{"compound": "TiSn2SSe5", "space_group": "No. 156", "method": "mBEEF", "hole effective mass (harmonic mean over directions) [m₀]": 0.212}
{"compound": "AuRhO2", "space_group": "P63/mmc", "method": "r2SCAN-L", "remark": "doubtful", "hole effective mass (harmonic mean over directions) [m₀]": 4.384}
{"compound": "MgCdSi2SbP3", "space_group": "P1", "method": "PBEsol", "hole effective mass (harmonic mean over directions) [m₀]": 0.274, "Hill-averaged shear modulus GH [GPa]": 30.87, "Young's modulus (Voigt–Reuss–Hill average) [GPa]": 80.49, "maximum phonon frequency at Γ (simulation cell) [cm⁻¹]": 467.2, "energy of mixing ΔE_mix (reference states: MgCdSi2P4 and MgCdSi2Sb4, both in space group I-4) [meV/atom]": 28.03, "ν_VRH": 0.304}
{"compound": "cubic potassium fluorogermanate", "method": "LDA", "remark": "doubtful", "hole effective mass (harmonic mean over directions) [m₀]": 3.655}
{"compound": "Ca2ZnTe3", "space_group": "No. 182", "method": "HSE12", "hole effective mass (harmonic mean over directions) [m₀]": 0.142, "maximum phonon frequency at Γ (simulation cell) [cm⁻¹]": 249.1}
{"compound": "Mg5S2Se2Te", "space_group": "R3m", "method": "TM", "hole effective mass (harmonic mean over directions) [m₀]": 0.505}
{"compound": "NaBaSF", "space_group": "P4/nmm", "method": "PBEsol", "hole effective mass (harmonic mean over directions) [m₀]": 1.113, "Hill-averaged shear modulus GH [GPa]": 22.50, "Young's modulus (Voigt–Reuss–Hill average) [GPa]": 57.51, "elastic stiffness constant C11 [GPa]": 84.84, "elastic stiffness constant C12 [GPa]": 18.50}
{"compound": "Ge4I3Br5", "space_group": "Cm", "method": "r2SCAN+rVV10", "remark": "doubtful", "hole effective mass (harmonic mean over directions) [m₀]": 1.449}